Computed values

Task: estimate the HSE06 result for the (001) surface of marcasite LiO₂ [Pnnm] (terminated by half a plane of LiO₂, with LiO₂ beneath, from the bulk band edges).
Answer: EA 3.70 eV

Q: What does HSE06 give for the (110) surface of SnMg₂GeN₄ [Pmn2₁] (SnN-terminated, with Mg beneath, from the bulk band edges)?
A: The EA is 2.65 eV.